Calculated properties

B1 lead sulfide / HSEsol / theoretical lowest direct band-gap energy E_dir: 0.646 eV [measured: smallest direct gap 0.41 eV (rocksalt, 300 K, direct)]
beta-Si3N4 (space group P63/m), (0001) surface, 4.4 Å film / PW91 / VBM depth below vacuum: 5.9 eV
Co6NiRuSi16 (space group Fm-3m) / LDA (VWN) / density of states N(E) averaged over approximately EF ± 0.4 eV: 0.334 states/eV per atom
HInO2 (space group Pmn21) / DFT (PBE) (remark: doubtful: it includes the strain energy of another functional's geometry) / E_form: -1.4 eV/atom
monoclinic Co2PtNi4 (space group #12) / DFT (PBE) / lattice parameter along the a axis: 4.464 angstrom / unit cell dimension b: 2.577 angstrom / length of lattice vector c: 14.49 angstrom / calculated density: 10.97 g/cm³ / avg. NN distance rNN: 2.484 angstrom / mean separation ⟨d⟩ between platinum and its 12 closest neighbors: 2.632 angstrom
tetragonal RuRh2CoAl4 (space group #99), (110) facet, 10.4 Å film / DFT (PBEsol) / density of states N(E) averaged over approximately EF ± 0.2 eV: 0.551 states/eV per atom
monoclinic Ni3Al2Sb2 (space group #8) / DFT (PBE) / density of states N(E) averaged over approximately EF ± 0.2 eV: 0.422 states/eV per atom
Ti3Ag (space group Pm-3m), (111) surface, 9.3 Å film / DFT-LDA / vacuum work function: 4.0 eV
rhombohedral ordered Sn0.4Si0.6 (space group #160), neutral vacancy on the Si sublattice (site 6 of 6), 30-atom cell, Si-rich / AM05 (remark: doubtful: it includes the strain energy of another functional's geometry) / defect formation energy: 1.5 eV
trigonal TiAsCl (space group #156), Sc replacing Ti, under -1% of biaxial strain in the (0001) plane, 1 in 9 / DFT-LDA (remark: doubtful: it includes the strain energy of another functional's geometry) / substitutional energy: -0.6 eV
tetragonal SrAg2AlSb (space group #107), La replacing Sr, 1 in 5 / DFT-LDA / lattice parameter along the a axis: 4.416 angstrom / length of lattice vector c: 11.35 angstrom / average of the 16 shortest interatomic distances from the doping site: 3.487 angstrom / change in average atomic volume: -0.684 %
AlInO3 (space group R3c), (11-20) surface, 5.2 Å film / DFT (PBEsol) / avg. NN distance rNN: 1.912 angstrom / slab thickness between the outermost nuclei: 4.343 angstrom / shortest interatomic distance: 1.833 angstrom
cubic LiBeIrCu (space group #216) / SevenNet-l3i5 (machine-learned potential) (remark: without LO-TO splitting) / highest-frequency Γ mode without LO–TO splitting: 568 1/cm
α-quartz silica, (10-10) facet, 7.1 Å film / DFT (PBEsol) (remark: doubtful: the cell's symmetry or starting geometry may have kept it from a lower structure) / avg. NN distance rNN: 1.565 angstrom / slab thickness between the outermost nuclei: 6.188 angstrom / shortest interatomic distance: 1.537 angstrom
TiNb3Al2C2 (space group P3m1), neutral Nb interstitial, 32-atom cell, from the pure elements / PET-MAD-S 1.6 (machine-learned potential) / defect formation energy: 3.0 eV
rhombohedral TiNiSi4 (space group #166), (11-20) facet, 7.3 Å film / DFT (PBEsol) / density of states N(E) averaged over approximately EF ± 0.2 eV: 0.486 states/eV per atom
NbMoS4 (space group Cm), sheet, 2 layers / r2SCAN+D3(BJ) / vacuum work function: 6.2 eV
monoclinic ordered Ta2.5Nb1.5CN (space group #6) / r2SCAN meta-GGA / E_form: -0.8 eV/atom
orthorhombic HfGeO4 (hafnium germanate) (space group #65), (100) facet, 9.8 Å film / DFT-LDA / VBM depth below vacuum: 8.0 eV
trigonal Co2NiSi6 (space group #164), (11-20) facet, 3.8 Å film / PET-OMat-S (machine-learned potential) / specific surface energy: 1.5 J/m²
orthorhombic SnSSe (space group #74), neutral Se-on-S antisite defect, 24-atom cell, from the pure elements / r2SCAN+rVV10 (remark: doubtful: it includes the strain energy of another functional's geometry) / defect formation energy: 0.2 eV
ZrMoN2 (space group P-6m2), (11-20) surface, 4.5 Å film / DFT (PBEsol) / avg. NN distance rNN: 2.039 angstrom / slab thickness between the outermost nuclei: 3.033 angstrom / shortest interatomic distance: 2.008 angstrom
rhombohedral ScAlO3 (scandium aluminate) (space group #148) / DFT-LDA / elastic constant C33: 341.9 GPa / elastic constant C44: 114.2 GPa / Poisson's ratio νH in the Hill approximation: 0.296 / vL (polycrystal): 9.451 km s⁻¹ / vt (polycrystal): 5.083 km s⁻¹ / Debye temperature (elastic): 790.0 K [measured: ScAlO3 (Pnma): longitudinal speed of sound 9.25 km/s (polycrystal, bulk density 4.15 g/cm3); ScAlO3 (perovskite, Pnma): transverse speed of sound 5.72 km/s (isotropic aggregate value)]
trigonal GaAl2As3 (space group #156), neutral vacancy on the As sublattice (next to 3 Al and 1 Ga), 24-atom cell / r2SCAN meta-GGA (remark: doubtful: the moment doesn't fit the electron count, so bands are partly filled on this k-mesh) / net spin magnetisation per cell: 0.888 μ_B / maximum local spin moment: 0.058 μ_B
monoclinic ordered Cd0.5Zn0.5WO4 (space group #3), neutral interstitial H atom, 24-atom cell / DFT (PBE) / net spin magnetisation per cell: 1 μ_B / maximum local spin moment: 0.846 μ_B
trigonal Ga4Al2P3As3 (space group #156), neutral P-on-Al antisite defect (next to 4 P), 36-atom cell / DFT-LDA / theoretical E_gap (HOMO-LUMO): 0.081 eV
trigonal ordered W0.5Mo0.5SSe (space group #156), neutral vacancy on the S sublattice (site 4 of 4), 36-atom cell / PBE+D3(BJ) / average outward breathing displacement of the defect's nearest neighbours: -0.042 angstrom / displacement d_max of the most displaced host atom: 0.043 angstrom
CaPtSi3 (space group I4mm) / DFT (PBEsol) / density of states N(E) averaged over approximately EF ± 0.4 eV: 0.283 states/eV per atom
monoclinic ordered Mg0.5Cd0.5ClBr (space group #8) / PBE+D3(BJ) / lattice parameter along the a axis: 12.47 angstrom / unit cell dimension b: 3.818 angstrom / length of lattice vector c: 6.624 angstrom / calculated density: 3.953 g/cm³ / avg. NN distance rNN: 2.596 angstrom / ∠(a, c) of the conventional cell: 101.9 degrees
hexagonal WS2 (tungsten disulfide) (space group #194), two-dimensional (2D) nanosheet, 1 layer / DFT (PBEsol) / harmonic average of the effective mass of holes over crystal directions: 0.415 m_0
InN, (10-10) film, about 12 Å thick, with Al for the outermost In / DFT (PBEsol) / theoretical lowest direct band-gap energy E_dir: 0.480 eV
B2 CoGa (space group #221), (110) facet, 8.2 Å film / DFT (PBE) / specific surface energy: 1.4 J/m²